First-principles data

At the r²SCAN ΔSCF on r²SCAN+rVV10 geometries level, a surface O atom (bonded to H and Zn, and to Hf of the adsorbate; donating an H bond to O; 0.6 Å above the adsorbate-free surface's top heavy atom) beside the adsorbed product of the step O-H* + HfCl4 → O-HfCl3* + HCl on hydroxyl-terminated wurtzite ZnO(0001) with bridging OH at a surface density of 5.6 nm⁻² (coverage = 0.92/nm2) (remark: its lab check passed, but had no case like this; the slab has an unscreened polarization field; the product may have lower forms) shows a final-state (screening) part of the O 1s shift (relative to the substrate's own line) of 0.75 eV.